crystal  case  functional  remark  result
amorphous SiO2 surface with 4.1 OH groups per nm²  band of the bend of CH bonded to two C and Hf (mixed with the C-C stretch of CH bonded to two C and Hf; the 4th highest in wavenumber of 6 such; 2 modes per cell) at the reacting site after the step O-H* + (O)2Hf(C5H5)(NMe2)* → (O)3Hf(C5H5)* + HNMe2 (earlier: HfCp(NMe2)3 binds at O-H and loses NMe2 as HNMe2, then the grafted group loses NMe2 as HNMe2 to another O-H), 1.5 nm² per periodic cell  PBEsol  not checked against measurements; one small patch, and a learned potential made the glass; the product may have lower forms; rough, from few k-points  infrared band strength per cell, summed over the two in-plane axes 54 km/mol
amorphous InGaZnO4 with 6.9 OH per nm²  band of the O-H stretch of hydrogen-bonded OH bonded to Ga and In (the lower in wavenumber of 2 such; one mode per cell) at the reacting site before the step O-SiH2(NEt2)* + H2O → O-SiH2(OH)* + HNEt2 (earlier: SiH2(NEt2)2 binds at O-H and loses NEt2 as HNEt2), 1.2 nm² cell  rev-vdW-DF2  not checked against measurements; one small patch, and a learned potential made the glass  infrared intensity per cell for polarization perpendicular to the surface 240 km/mol
β-Si3N4(0001) functionalized with NH2 at 6.0/nm² and NH at 6.0/nm²  band of the rock of CH2 bonded to C and N (mixed with the rock of CH3 bonded to C; the lower in wavenumber of 2 such; one mode per cell) at the reacting site after the step N-Hf(NH2)(NEtMe)2* + NH3 → N-Hf(NH2)2(NEtMe)* + HNEtMe (earlier: Hf(NEtMe)4 binds at N-H and loses NEtMe as HNEtMe, then NH3 replaces the grafted group's NEtMe with NH2, releasing HNEtMe), 1.5 nm² per periodic cell  rev-vdW-DF2  not checked against measurements; the product may have lower forms  infrared intensity per cell for polarization perpendicular to the surface 0.0 km/mol
Si(001)-2×1 with adsorbed H on all spectator sites  band of the antisymmetric Si-H stretch of SiH2 bonded to Cl and Sn (one mode per cell) at the reacting site after the step SiH2Cl2(g) → SiH2Cl* + Cl* (at the two atoms of one dimer (bare Si and bare Sn)), 2.4 nm² per periodic cell  r2SCAN+rVV10  not checked against measurements; the product may have lower forms  infrared intensity per cell for polarization perpendicular to the surface 6.9 km/mol